Calculated properties

* Y₂C [Fd-3m, No. 227]: r2SCAN main component Vzz of the EFG tensor at Y -1.34 ×10²¹ V/m², Y-site field-gradient asymmetry parameter 0.00, main component Vzz of the EFG tensor at C -0.72 ×10²¹ V/m², C-site field-gradient asymmetry parameter 0.00